Computed values

Crystal; Case; Functional; Remark; Shortest nonbonded distance from adsorbate H to surface O [Å]
butanal adsorbed on amorphous SiO2 with 4.1 Si-CH3 per nm²; coverage 0.69 per nm², intact; r²SCAN+rVV10; "one small patch, and a learned potential made the glass; at best metastable, as a reacted form is lower in r2SCAN+rVV10"; 2.38